DFT results

1. HgCd2BeTe4 in P-42m: r2SCAN+rVV10 magnetic moment per atom 0.00 Bohr magnetons per atom
2. Cu2MnHfS4 in Pc: r2SCAN+rVV10 ΔH_f -1.03 eV/atom